DFT results

SnGeSi3 (R3m, no. 160) / LDA / DOS within ~0.4 eV of E_F 0.054 states/eV per atom
HfZr3N4 (Pm-3m, no. 221), Nb(Hf) defect, 1 of 4 replaced / r2SCAN / DOS within ~0.4 eV of E_F 0.291 states/eV per atom